Calculated properties

crystal; space group; functional; avg. NN distance at the La site (7 neighbors) [angstrom]
La4Te3SeS3; C2; DFT (r2SCAN); 3.120
ZnAuLa2; Pm; DFT (r2SCAN); 3.210